Calculated properties

[DD-RSH-CAM] FeSi-type RuSi (P213), interstitial Pt (remark: a lower state may be missing; a charge may not be stable; this method missed its lab check): highest stable charge q = 1 e, lowest stable defect charge state = -2 e
[rev-vdW-DF2] CH3C(CH2)CH2* → CH3C(CH)CH2* + H* on Al/Cu-terminated θ-CuAl2(101): C–H distance in the transition state, breaking bond = 1.56 Å, magnitude of the TS imaginary frequency with the slab atoms held fixed = 1060 cm-1, Q_ads^TS (Bader, net) = -1.33 e, change in forward activation energy on including zero-point energy = -0.18 eV
[ωB97X-D3(BJ)] reaction PtCl2(CO)2(g) + SiHCl3(g) → Pt(SiCl3)Cl(CO)2(g) + HCl(g): ΔS_TS (298 K, 1 bar, singlet, step 2 of 2, vs. separated reactants) = -162.7 J/(mol K), vibrational zero-point term in H(TS) − H(separated reactants) for elementary step 2 of 2 along the singlet route = -7.3 kJ/mol
[DFT-r2SCAN] monoclinic HfO2 (P21/c), Ta on Hf's site next to interstitial H, charge -1, C1 symmetry: H–Ta bond length at the defect = 1.792 Å, total magnetic moment (spin contribution) = 1 μB
[r²SCAN+rVV10//rev-vdW-DF2] chd adsorbed on Ru(0001) precovered with 3.1 Me-amd per nm², 1.59 nm² cell, Me-amd: N,N'-dimethylacetamidinate, chd: 1,3-cyclohexadiene (remark: the same calculation in rev-vdW-DF2 missed its lab check on clean surfaces): E_ad (negative = bound) = -0.49 eV
[ωB97M-V/SMD//B3LYP-D4] second transition state in the aqueous cleavage of the Ti-N bond of TiF3-NH2 (a cluster model of the oxidised surface of a nitride of Ti) by HCl, 3 further explicit waters, etchant at 1 mol/L, its parts already together, a path on which the metal first binds the new group; at this point: Ti-N breaks: bond order (Wiberg) of the Ti–N linkage to the departing fragment = 0.07, IAO atomic charge at the Ti centre = 1.52 e, leaving-nitrogen IAO charge = -0.85 e
[DFT-PBEsol] polar orthorhombic (Pca21) HfO2 with Sc on 6.25% of the cation sites and compensating vacancies on 1.56% of the O sites, (111) film at +1% biaxial strain, one quasi-random Hf30Sc2O63 cell, uniform polarization reversal with oxygen crossing the cation planes, through Pbcm (remark: the same calculation in r2SCAN+rVV10 missed its lab check; real films switch at far lower fields): ideal coercive field from the steepest point of the switching energy profile, forward = 19.2 MV/cm, intrinsic E_c from the steepest slope of the path (backward) = 18.9 MV/cm
[HSE06 on r²SCAN geometries] a-In-Ga-O (cation ratio In:Ga = 3:1), O atom (bonded to 4 In; 3.57 Å from the defect) at an O vacancy holding one H (charge +1; as H on metal; the missing O was bonded to 4 In; nearest metals In at 1.9 Å, In at 2.3 Å, In at 2.6 Å, In at 2.8 Å and In at 3.3 Å) (remark: such values missed their lab check; a learned potential made the glass): nuclear quadrupole coupling constant C_Q of ¹⁷O = -2.85 MHz
[r²SCAN on HSE06 geometries] β-Ga2O3, Fe-Zr pair (Fe_{Ga}–Zr_{Ga}), charge +1, spin 5/2, on the Ga site with 6 O at a mean 2.00 Å and the Ga site with 6 O at a mean 2.00 Å, about C1 symmetry, nucleus: Ga with 4 O at 1.83 to 1.86 Å, 3.29 Å from the atom with the most spin (remark: the isotropic part lacks core polarization; in a test radical the isotropic part was over 25% off the all-electron value): ⁶⁹Ga isotropic hyperfine coupling = 6.86 MHz, axial hyperfine coupling constant b of ⁶⁹Ga (with A∥ = a + 2b) = 0.88 MHz
[DFT-r2SCAN] a-Ga-Zn-O (cation ratio Ga:Zn = 5:1), Ga atom (bonded to 4 O; 2.58 Å from the defect) at an O vacancy (charge +2; the missing O was bonded to 3 Ga; nearest metals Ga at 2.1 Å, Ga at 2.6 Å, Ga at 2.7 Å, Ga at 2.9 Å and Ga at 3.8 Å) (remark: not checked against measurements; a learned potential made the glass; includes a lasting rearrangement of the glass; without the cell's charged background, about 0.2 eV higher per unit of positive charge; with the core hole its sign may differ): initial-state Ga 1s binding energy relative to the average for gallium in the defect-free film = 0.87 eV, initial-state Ga 1s core-level shift (CLS) from the same atom's binding energy in the pristine structure = 0.51 eV
[G0W0 from r²SCAN + r²SCAN+rVV10 relaxation energies] Ge4SeS3 (P-1), Pd in an interstitial position (Pd_{i}), ordered phase of the alloy (remark: a lower state may be missing; less sure for a partly filled d or f shell; a charge may not be stable; not converged with the cell's size; not checked against measurements): (2+/+) double donor level above the valence band = 0.30 eV, (+/0) donor level above the valence band = 0.34 eV
[DFT (LDA)] In2S2Se quintuple layer of α-In2Se3 type (S-In-Se-In-S from the top), in a form with sixfold metals and the middle anion off-centre, on its own relaxed lattice (remark: not checked against measurements): ΔE relative to the polar phase = -121.97 meV per 5-atom cell
[HSE06 on r²SCAN geometries] amorphous indium gallium zinc oxide with an atomic ratio of In:Ga:Zn = 3:2:1, O atom (bonded to 4 In at 2.05 to 2.39 Å), pristine structure from quench run 7 (remark: such values missed their lab check; a learned potential made the glass): nuclear quadrupole coupling constant C_Q of ¹⁷O = -3.22 MHz
[DD-PBE0 on HSE06 geometries] corundum (Al2O3), Co in an interstitial position (Co_{i}), charge 0, spin 1/2, about C1 symmetry, nucleus: Al with 6 O at 1.89 to 1.95 Å, 2.31 Å from the atom with the most spin (remark: this charge is never the stable one): quadrupole coupling constant C_Q(²⁷Al) = -3.70 MHz, local spin population from Voronoi analysis = -0.005 electrons
[HSE06 on r²SCAN geometries] amorphous indium gallium zinc oxide with an atomic ratio of In:Ga:Zn = 2:1:3, Zn atom (bonded to 5 O at 1.96 to 2.19 Å), pristine structure from quench run 5 (remark: such values missed their lab check; a learned potential made the glass): C_Q (e²qQ/h) of ⁶⁷Zn = 7.4 MHz
[PBEsol on r²SCAN geometries] added W atom in a-Ta3N5, charge state +6, averaged over cells (remark: not checked against measurements; a learned potential made the glass; a saddle is unconfirmed; a lower path may be missing; the glass settles at the lowest site, which raises the barrier): migration energy barrier to a distance of 10 Å, referenced to the lowest site = 7.33 eV